When Ba3Er4O9 [R32] is calculated with r2SCAN, the mass per unit volume is 7.68 g/cc and the E_compound − E_competing phases is 9 meV per atom.